DFT results

We ran MACE-MPA-0 (machine-learned potential) on rhombohedral YSc₂Ga₂N₅ (space group R3̄m) and found that its polycrystalline shear modulus in the Voigt-Reuss-Hill approximation is 82.50 GPa, its VRH Young's modulus is 215.0 GPa, its elastic stiffness constant C11 is 331.8 GPa, its elastic stiffness constant C12 is 129.9 GPa, its elastic stiffness constant C13 is 91.28 GPa and its elastic stiffness constant C33 is 351.0 GPa.

We ran PET-OMat-S (machine-learned potential) on trigonal LiAg₂ (space group P3̄m1) and found that its polycrystalline shear modulus in the Voigt-Reuss-Hill approximation is 18.76 GPa, its VRH Young's modulus is 50.69 GPa, its elastic stiffness constant C11 is 98.00 GPa, its elastic stiffness constant C12 is 49.11 GPa, its elastic stiffness constant C13 is 32.18 GPa and its elastic stiffness constant C33 is 90.05 GPa.

When trigonal CaPb₂Bi₂ (space group P3̄m1) is calculated with PET-OMAD-S (machine-learned potential), the polycrystalline shear modulus in the Voigt-Reuss-Hill approximation is 5.40 GPa, the VRH Young's modulus is 15.38 GPa, the elastic stiffness constant C11 is 43.30 GPa, the elastic stiffness constant C12 is 39.55 GPa, the elastic stiffness constant C13 is 23.89 GPa and the elastic stiffness constant C33 is 44.93 GPa.

When trigonal platinum disulfide (space group P3̄m1) is calculated with PBE+D3(BJ), the polycrystalline shear modulus in the Voigt-Reuss-Hill approximation is 49.18 GPa, the VRH Young's modulus is 116.3 GPa, the elastic stiffness constant C11 is 231.1 GPa, the elastic stiffness constant C12 is 65.16 GPa, the elastic stiffness constant C13 is 31.60 GPa and the elastic stiffness constant C33 is 38.41 GPa.

When WMoSi4 (space group P2) is calculated with PET-OMat-S (machine-learned potential), the polycrystalline shear modulus in the Voigt-Reuss-Hill approximation is 130.9 GPa and the VRH Young's modulus is 323.9 GPa.

When NbP (space group Fm-3m) is calculated with SevenNet-l3i5 (machine-learned potential), the polycrystalline shear modulus in the Voigt-Reuss-Hill approximation is 38.05 GPa, the VRH Young's modulus is 105.3 GPa, the elastic stiffness constant C11 is 351.3 GPa, the elastic stiffness constant C12 is 50.67 GPa, the elastic stiffness constant C44 is 7.21 GPa and the νH is 0.384.

When As2GaN3 (space group Pm) is calculated with PET-MAD-S 1.6 (machine-learned potential), the polycrystalline shear modulus in the Voigt-Reuss-Hill approximation is 29.02 GPa and the VRH Young's modulus is 72.43 GPa.

When tetragonal ordered Sr₀.₅Ca₀.₅HfO₃ (space group P4/mmm) is calculated with MACE-MPA-0 (machine-learned potential), the polycrystalline shear modulus in the Voigt-Reuss-Hill approximation is 89.05 GPa, the VRH Young's modulus is 226.9 GPa, the elastic stiffness constant C11 is 339.8 GPa, the elastic stiffness constant C12 is 81.90 GPa, the elastic stiffness constant C13 is 80.09 GPa and the elastic stiffness constant C33 is 341.8 GPa.